Computed values

Eu$_{5}$O$_{4}$(SeO$_{3}$)$_{2}$Br$_{3}$ (C2/m), 151Eu Mössbauer spectrum | r2SCAN meta-GGA | average isomer shift relative to EuF$_{3}$ 0.5 mm/s
NaEuO$_{2}$ (C2/c), 151Eu Mössbauer spectrum | r2SCAN meta-GGA | average isomer shift relative to EuF$_{3}$ 1.8 mm/s